Computed values

| Crystal | Space group | Method | Result |
|---|---|---|---|
| orthorhombic Fe5Rh6Pt intermetallic | Cmmm | r2SCAN | Vzz(Pt) 3.62 ×10²¹ V/m²; EFG asymmetry parameter η at the Pt site 0.68 |
| tetragonal MnAu intermetallic | P4/mmm | r2SCAN | Vzz(Au) -5.70 ×10²¹ V/m²; EFG asymmetry parameter η at the Au site 0.00 |
| monoclinic lanthanum ruthenium silicide (La2RuSi2) | C2/m | r2SCAN | Vzz(Ru) -3.22 ×10²¹ V/m²; EFG asymmetry parameter η at the Ru site 0.48; absolute value of the nuclear quadrupole coupling constant of ruthenium 35.8 MHz; highest pure quadrupole resonance frequency of ruthenium 10.3 MHz |
| hexagonal Pr7Pt3 intermetallic | P63mc | r2SCAN | Vzz(Pt) 25.3 ×10²¹ V/m²; EFG asymmetry parameter η at the Pt site 0.63 |
| orthorhombic palladium gold selenide (Pd8Au2Se) | Imm2 | r2SCAN | Vzz(Au) 0.78 ×10²¹ V/m²; EFG asymmetry parameter η at the Au site 0.33; absolute value of the nuclear quadrupole coupling constant of gold 10.4 MHz; highest pure quadrupole resonance frequency of gold 5.27 MHz |
| Rh3Ir3Pt | R-3 | r2SCAN | Vzz(Pt) 0.12 ×10²¹ V/m²; EFG asymmetry parameter η at the Pt site 0.00 |
| NaBaIr | R-3m | r2SCAN | Vzz(Ir) 21.1 ×10²¹ V/m²; EFG asymmetry parameter η at the Ir site 0.00; absolute value of the nuclear quadrupole coupling constant of iridium 416 MHz; highest pure quadrupole resonance frequency of iridium 208 MHz |
| tetragonal ScPt2Au intermetallic | I-4m2 | r2SCAN | Vzz(Au) 14.2 ×10²¹ V/m²; EFG asymmetry parameter η at the Au site 0.00 |
| tetragonal Zr4PtAu intermetallic | P4/mcc | r2SCAN | Vzz(Au) 4.79 ×10²¹ V/m²; EFG asymmetry parameter η at the Au site 0.00; absolute value of the nuclear quadrupole coupling constant of gold 63.4 MHz; highest pure quadrupole resonance frequency of gold 31.7 MHz |
| tetragonal CaAu4Al4 intermetallic | P42/nmc | r2SCAN | Vzz(Au) -18.8 ×10²¹ V/m²; EFG asymmetry parameter η at the Au site 0.09 |
| NpAu2Si2 | I4/mmm | r2SCAN | Vzz(Au) -13.5 ×10²¹ V/m²; EFG asymmetry parameter η at the Au site 0.09; absolute value of the nuclear quadrupole coupling constant of gold 179 MHz; highest pure quadrupole resonance frequency of gold 89.7 MHz; Vzz(Si) 0.84 ×10²¹ V/m²; EFG asymmetry parameter η at the Si site 0.08 |
| orthorhombic Al2GaIr2NiZr3 | Amm2 | r2SCAN | Vzz(Ir) 43.0 ×10²¹ V/m²; EFG asymmetry parameter η at the Ir site 0.15 |